Experiment gives NbSe3 (monoclinic, Pm) a density of 6.406 g/cm³.
Task: estimate the r2SCAN+rVV10 result for NbSe3 [P21/m].
Answer: density 6.30 g/cm³, energy above competing phases -23 meV/atom, cohesive energy 4.52 eV/atom and states at Fermi level 0.17 per eV per atom

Q: What does HSE06 hybrid DFT give for BaCdF2Ga2Ge2Mg2O10 [C2]?
A: The formation energy is -2.3 eV/atom.

Task: estimate the r2SCAN+U result for copper titanium oxide (Cu2Ti5O11) [C2/m].
Answer: density 3.94 g/cm³ and energy above competing phases 68 meV/atom

Task: estimate the r2SCAN meta-GGA result for intermetallic Co6OsAl [P-6m2].
Answer: volume 11 Å³/atom

Q: What does r2SCAN meta-GGA give for zirconium niobium nitride (ZrNb2N3) [P63/mmc]?
A: The formation energy is -1.4 eV/atom.

Task: estimate the r2SCAN meta-GGA result for Ti4Hg2AlN2 [R3m].
Answer: calculated band gap 0.0 eV

Q: What does HSE06 hybrid DFT give for RhSn12Ge2SbO32 [Fmmm]?
A: The calculated band gap is 1.8 eV.

Task: estimate the r2SCAN meta-GGA result for BeO4Rb2Si [F-43m].
Answer: formation energy -2.6 eV/atom